DFT results

| crystal | system | functional | remark | isotropic ¹H hyperfine coupling [MHz] | principal ¹H hyperfine value (smallest in size) [MHz] | principal ¹H hyperfine value (middle in size) [MHz] | principal ¹H hyperfine value (largest in size) [MHz] |
|---|---|---|---|---|---|---|---|
| low-density amorphous structure of InGaZnO4 at 4.75 grams per cubic centimetre | H atom (neighbours Ga at 1.82 Å (which has 3 O); nearest O at 2.50 and 2.68 Å; H at 0.884 Å) at an O vacancy holding two H (charge +1; as H2; the missing O was bonded to 2 In, 1 Ga and 1 Zn; nearest metals Zn at 2.2 Å, Ga at 2.3 Å, In at 2.6 Å, In at 2.6 Å and Ga at 3.2 Å) | LAK on r²SCAN geometries | not checked against measurements; a learned potential made the glass; this form is never the stable one in HSE06 | 55 | 33.0 | 34.0 | 99.0 |